Compound; Case; Method; Result
[Ta(HPO₄)(OH)₄(H₂O)]⁻ anion in water; "octahedral, singlet, ligand bound by 1 phosphoryl O, protonated at phosphoryl O; ligand, in any protonation state: phosphate"; ωB97M-V/SMD//B3LYP-D4 with no outer waters; "net atomic charge of tantalum from intrinsic atomic orbitals 1.99 e; IAO charge on the HPO₄ ligand -1.48 e; ⟨q_IAO⟩ of the OH ligands -0.40 e; intrinsic atomic orbital (IAO) charge of the aqua ligand 0.08 e; IAO partial charge of the most positively charged hydrogen atom 0.427 e"
[Ta(H₃SiO₄)₂(OH)₃(H₂O)]⁰(aq); "distorted octahedral, singlet, ligand bound by 2 O, protonated at O ×6; ligand, in any protonation state: silicate"; ωB97M-V/SMD//B3LYP-D4 with no outer waters; "net atomic charge of tantalum from intrinsic atomic orbitals 2.01 e; average IAO charge per H₃SiO₄ ligand -0.49 e; ⟨q_IAO⟩ of the OH ligands -0.39 e; intrinsic atomic orbital (IAO) charge of the aqua ligand 0.14 e; IAO partial charge of the most positively charged hydrogen atom 0.435 e"
[TaOF₃(OH)(H₂O)]⁻ anion in water; distorted octahedron, spin multiplicity 1; ωB97M-V/SMD//B3LYP-D4 with no outer waters; "net atomic charge of tantalum from intrinsic atomic orbitals 2.00 e; IAO charge per coordinated F (avg.) -0.60 e; net IAO charge on coordinated hydroxide -0.48 e; intrinsic atomic orbital (IAO) charge of the aqua ligand 0.12 e; O(oxo) IAO charge -0.84 e; IAO partial charge of the most positively charged hydrogen atom 0.432 e"
[Ta(C₂H₃O₂)₂(OH)₃]⁰(aq); "distorted pentagonal bipyramidal, singlet, ligand bound by 4 carboxyl O; ligand, in any protonation state: acetate"; ωB97M-V/SMD//B3LYP-D4 with no outer waters; "net atomic charge of tantalum from intrinsic atomic orbitals 2.00 e; mean intrinsic atomic orbital charge per acetate ligand -0.44 e; ⟨q_IAO⟩ of the OH ligands -0.37 e; IAO partial charge of the most positively charged hydrogen atom 0.419 e"
[TaO(C₂H₄NO₂)(OH)₃]⁻ anion in water; "distorted octahedral, singlet, ligand bound by 1 amine N and 1 carboxyl O; ligand, in any protonation state: glycinate"; ωB97M-V/SMD//B3LYP-D4 with no outer waters; "net atomic charge of tantalum from intrinsic atomic orbitals 1.87 e; intrinsic atomic orbital charge on the glycinate ligand -0.54 e; O(oxo) IAO charge -0.85 e; ⟨q_IAO⟩ of the OH ligands -0.49 e; IAO partial charge of the most positively charged hydrogen atom 0.404 e"
[Ta(O₂)(OH)₅]²⁻ in aqueous solution; "distorted pentagonal bipyramidal, singlet, ligand bound by 2 O; ligand, in any protonation state: peroxide"; ωB97M-V/SMD//B3LYP-D4 with no outer waters; "net atomic charge of tantalum from intrinsic atomic orbitals 1.91 e; IAO charge on the O₂ ligand -1.12 e; ⟨q_IAO⟩ of the OH ligands -0.56 e; IAO partial charge of the most positively charged hydrogen atom 0.383 e"
aqueous [Ta(SO4)2(OH)(H2O)3]; "dodecahedral, singlet, ligand bound by 4 sulfuryl O; ligand, in any protonation state: sulfate"; ωB97M-V/SMD//B3LYP-D4 with no outer waters; "net atomic charge of tantalum from intrinsic atomic orbitals 1.99 e; average IAO charge per SO₄ ligand -1.23 e; average IAO charge per water ligand 0.26 e; net IAO charge on coordinated hydroxide -0.30 e; IAO partial charge of the most positively charged hydrogen atom 0.458 e"
[Ta(C₃H₄O₃)(OH)₃(H₂O)]⁰(aq); "distorted octahedral, singlet, ligand bound by 1 alcohol O and 1 carboxyl O; ligand, in any protonation state: L-lactate"; ωB97M-V/SMD//B3LYP-D4 with no outer waters; "net atomic charge of tantalum from intrinsic atomic orbitals 1.99 e; intrinsic atomic orbital charge on the L-lactate ligand -1.05 e; ⟨q_IAO⟩ of the OH ligands -0.37 e; intrinsic atomic orbital (IAO) charge of the aqua ligand 0.18 e; IAO partial charge of the most positively charged hydrogen atom 0.442 e"
[TaF₂(OH)₄]⁻ anion in water; octahedral, S = 0; ωB97M-V/SMD//B3LYP-D4 with no outer waters; "net atomic charge of tantalum from intrinsic atomic orbitals 2.06 e; IAO charge per coordinated F (avg.) -0.59 e; ⟨q_IAO⟩ of the OH ligands -0.47 e; IAO partial charge of the most positively charged hydrogen atom 0.406 e"
[TaF₄(OH)(H₂O)]⁰(aq); octahedral, S = 0; ωB97M-V/SMD//B3LYP-D4 with no outer waters; "net atomic charge of tantalum from intrinsic atomic orbitals 2.17 e; IAO charge per coordinated F (avg.) -0.54 e; net IAO charge on coordinated hydroxide -0.23 e; intrinsic atomic orbital (IAO) charge of the aqua ligand 0.21 e; IAO partial charge of the most positively charged hydrogen atom 0.454 e"